First-principles data

tetragonal HfMoTi2N4 (space group I-4m2) was studied in DFT-PBEsol, where its DOS within ~0.2 eV of EF equals 0.550 states/eV per atom.
Within DFT-PBEsol, 3R-copper aluminum oxide (ε_biax = +0.5% in the (0001) plane) (remark: doubtful) is found to have an εzz (z normal to the (0001) plane) of -0.172 %.